{"compound": "hydroxyl-covered monoclinic HfO₂(001) with a bridging OH density of 7.6 × 10¹⁴ cm⁻²", "system": "O atom (bonded to C, and to Hf of the surface) of intact adsorbed acetic acid, coverage 0.95 per nm²", "method": "HSE06 ΔSCF on r2SCAN+rVV10 geometries", "remark": "its lab check passed, but had no case like this; at best metastable, as a reacted form is lower", "O 1s core ionization energy (relative to the vacuum level of the surface with no adsorbate, calibrated using one experimental peak) [eV]": 537.87, "O 1s CLS relative to the substrate component [eV]": 2.56}
{"compound": "a-HfO₂ between two Ti₃AlC(001) contacts", "system": "O atom (bonded to 1 Ti at 1.98 Å and 2 Hf at 2.02 to 2.06 Å; 4.1 Å from the defect's centre; 2.0 Å into the amorphous HfO2 from the electrode's outer plane) at O on C's site (2.0 Å into the electrode from the electrode's outer plane) in a stack", "method": "LAK ΔSCF on r2SCAN geometries", "remark": "atoms' shifts narrowly missed their lab check; one small model of the interface; the stack's own moments are left out; the oxide's binding energies are probably too high", "Fermi-level-referenced O 1s binding energy (calibrated with one measured line) [eV]": 530.86}
{"compound": "(101) surface of α-cristobalite SiO₂ with a single-silanol density of 4.9 nm⁻²", "system": "surface O atom (bonded to Si, and to V of the adsorbate; 0.4 Å below the adsorbate-free surface's top heavy atom) beside the adsorbed product of the step O-VO(OiPr)2* + H → O-VO(OiPr)(OCMe2)* + H2 (earlier: VO(OiPr)3 binds at O-H and loses OiPr as iPrOH), coverage 0.61 per nm²", "method": "r2SCAN ΔSCF on r2SCAN+rVV10 geometries", "remark": "its lab check passed, but had no case like this; the product may have lower forms", "O 1s core ionization energy (relative to the vacuum level of the surface with no adsorbate, calibrated using one experimental peak) [eV]": 536.06, "O 1s CLS relative to the substrate component [eV]": -1.91, "initial-state contribution to the O 1s core-level shift relative to the substrate peak [eV]": -1.25, "O 1s final-state shift vs. the substrate line [eV]": -0.66}
{"compound": "La₂O₃(0001) (hexagonal, hydroxylated, 10.0 OH/nm²)", "system": "surface O atom (bonded to H and 2 La, and to Ta of the adsorbate; donating an H bond to O; 0.1 Å below the adsorbate-free surface's top heavy atom) beside the adsorbed product of the step O-H* + O-Ta(NMe2)4* → (O)2Ta(NMe2)3* + HNMe2 (earlier: Ta(NMe2)5 binds at O-H and loses NMe2 as HNMe2), coverage 0.83 per nm²", "method": "r2SCAN ΔSCF on r2SCAN+rVV10 geometries", "remark": "its lab check passed, but had no case like this; one of several forms of this termination; the surface is metastable, as it has a lower form; the product may have lower forms; a little less sure, as it converged slowly", "O 1s core ionization energy (relative to the vacuum level of the surface with no adsorbate, calibrated using one experimental peak) [eV]": 534.69}
{"compound": "hydroxylated β-Ga₂O₃(010) surface with 5.8 terminal and 5.8 bridging OH groups per nm²", "system": "surface O atom (bonded to 2 H and Ga; donating 2 H bonds to O; 0.1 Å below the adsorbate-free surface's top heavy atom) beside reacted MoF6 (split into F5MoO (with O from the slab, on Ga) and F (on Ga)), coverage 0.73 per nm²", "method": "PBEsol ΔSCF on r2SCAN+rVV10 geometries", "remark": "its lab check passed, but had no case like this; other products may be lower", "O 1s core ionization energy (relative to the vacuum level of the surface with no adsorbate, calibrated using one experimental peak) [eV]": 537.88, "O 1s CLS relative to the substrate component [eV]": 2.11}
{"compound": "unfunctionalized (10-10) face of ZnO in the wurtzite structure", "system": "surface O atom (bonded to 3 Zn, and to Si of the adsorbate; 0.2 Å above the adsorbate-free surface's top heavy atom) beside reacted SiMe3Cl (split into C3H9Si (on O) and Cl (on Zn)), coverage 0.75 per nm²", "method": "PBEsol ΔSCF on r2SCAN+rVV10 geometries", "remark": "its lab check passed, but had no case like this; other products may be lower", "O 1s core ionization energy (relative to the vacuum level of the surface with no adsorbate, calibrated using one experimental peak) [eV]": 536.64, "O 1s CLS relative to the substrate component [eV]": 1.03}